First-principles data

* InCsI₂ (space group Amm2, No. 38): r2SCAN+rVV10 computed band gap 2.65 eV
* PbCl2 (space group Fm-3m): r2SCAN computed band gap 3.83 eV; vs expt.: PbCl2 (orthorhombic, Pnma): band gap 4.86 eV (5 K, from n=1 and n=2 excitons, assumed hydrogenic, exciton series)
* ZnSrOSe (space group P6₃mc, No. 186): HSE06 computed band gap 3.19 eV
* chalcopyrite-type LiPN₂: PBE computed band gap 3.81 eV
* NaOH (space group P21/m): r2SCAN+rVV10 computed band gap 4.23 eV
* LuTlCs₂F₆ (space group Fm-3m, No. 225): HSE06 computed band gap 6.01 eV
* NbCd₂LuO₆ (space group R3, No. 146): HSE06 computed band gap 4.06 eV
* BiNaTe₂ (space group R-3m, No. 166): r2SCAN+rVV10 computed band gap 1.44 eV